Computed values

At the HSE06 at r²SCAN's lattice level, a H interstitial defect adjacent to a missing Al atom in 2H-aluminium nitride (charge -1, C1 but nearly Cs symmetry, local vibrational mode: the 2nd highest of 3, a bend or wag of H across its bond to N) shows a harmonic vibrational wavenumber of 1039 cm⁻¹.
According to rev-vdW-DF2, the band of the torsion of OH bonded to Si (one mode per cell) at the reacting site before the step O-Hf(C5H5)2Cl* + H2O → O-Hf(C5H5)2(OH)* + HCl (earlier: HfCp2Cl2 binds at O-H and loses Cl as HCl) on α-cristobalite SiO2(101) with 4.9 single silanols per nm² (1.6 nm² cell) (remark: such values missed their lab check in r2SCAN+rVV10; less sure, as it couples to atoms that were held) has an ω_harm of 495 cm⁻¹.
At the rev-vdW-DF2 level, the band of the bend of OH bonded to Ga (the higher in wavenumber of 2 such; one mode per cell) at the reacting site after the step O-ZrCl3* + H2O → O-ZrCl2(OH)* + HCl (earlier: ZrCl4 binds at O-H and loses Cl as HCl) on amorphous InGaZnO4 with 6.9 OH per nm² (1.2 nm² cell) (remark: such values missed their lab check in r2SCAN+rVV10; one small patch, and a learned potential made the glass; other bonds also changed, which the equation doesn't show; the product may have lower forms) shows an ω_harm of 930 cm⁻¹.
According to DFT (PBEsol), the band of the rock of CH3 bonded to O (2 modes per cell) at the reacting site before the step OMe* → H2C=O* + H* (earlier: OMe is adsorbed alone) on bare Ru(0001) surface (1.0 nm² supercell) (remark: such values missed their lab check in r2SCAN+rVV10) has a mean harmonic wavenumber weighted by IR intensity of 1106 cm⁻¹.
At the r²SCAN+rVV10 level, a loss peak (mostly the Si-H stretch of SiH bonded to three Si) in the infrared difference spectrum (after less before, reacting groups only, field normal to the surface, 20 cm-1 line width) of the step Br* + H* → HBr(g) (at the two atoms of one dimer (Si-Br and Si-H)) on otherwise adsorbate-free Si(001)(2×1) (2.4 nm² supercell) (remark: the product may have lower forms) shows an ω_harm of 2175 cm⁻¹.
At the HSE06 at r²SCAN's lattice level, a Ta substitutional on Hf adjacent to a C substitutional on O in hafnium dioxide (HfO2) (Pca2_1, orthorhombic) (charge -3, at a 4-fold site of O, C1 symmetry, local vibrational mode: the only one, mainly a stretch of Ta-C) (remark: its lab check passed, but had no case like this) shows a harmonic vibrational wavenumber of 877 cm⁻¹.
At the HSE06 at r²SCAN's lattice level, a Cl substitutional on C adjacent to a B substitutional on C in 4H-carborundum (4H polytype, charge -1, C1 symmetry, local vibrational mode: the only one, mainly a stretch of Si-B) (remark: may lie within the host's longitudinal optical band) shows a harmonic vibrational wavenumber of 979 cm⁻¹.
According to DFT (PBEsol), the band of the scissor of NH2 bonded to Hf and Si (3 modes per cell) at the reacting site after the step N-H* + HfBr4 → N-HfBr3* + HBr on β-Si3N4(0001) with 6.0 NH2/nm² and 6.0 NH/nm² (1.5 nm² supercell) (remark: such values missed their lab check in r2SCAN+rVV10; the product may have lower forms) has a mean harmonic wavenumber weighted by IR intensity of 1476 cm⁻¹.
At the r2SCAN meta-GGA level, a Na substitutional on Ga in wurtzite gallium(III) nitride (charge +1, C3v symmetry, local vibrational mode: the 2nd highest of 3, mostly of atoms other than the defect's Na, in a phonon gap) (remark: its lab check passed, but had no case like this; the ground state's spin is unsure) shows a harmonic vibrational wavenumber of 466 cm⁻¹.
According to RPBE at r²SCAN's lattice, a Zn substitutional on Ga adjacent to a B substitutional on Ga in zinc-blende gallium(III) arsenide (F-43m, cubic) (charge -1, Cs symmetry, local vibrational mode: the highest of 3) has a vibrational wavenumber in the harmonic approximation using a cell with 64 sites and a single k point of 540 cm⁻¹.
According to DFT (PBEsol), the band of the antisymmetric W-F stretch of F bonded to Mo and W (mixed with the Mo-F stretch of F bonded to Mo and W; one mode per cell) at the reacting site after the step WF4* → WF3* + F* (earlier: WF6 dissociates at its bond to F, then the fragment gives F to the face) on bare Mo(110) surface (1.1 nm² supercell) (remark: such values missed their lab check in r2SCAN+rVV10; the product may have lower forms) has an ω_harm of 489 cm⁻¹.